Calculated properties

We ran r²SCAN+rVV10 on Im-3m Ta(110) on Pnma CaSc2O4(001) and found that its shortest interfacial contact distance is 1.98 Å and its interface dipole barrier is 2.38 eV.